Computed values

formula; space group; method; remark; energy of mixing from MgSiP2 and ZnSiP2 in the I-42d structure [meV/atom]
ordered Mg0.5Zn0.5SiP2; I-4, tetragonal; LDA (VWN); doubtful: it includes the strain energy of another functional's geometry; 18.24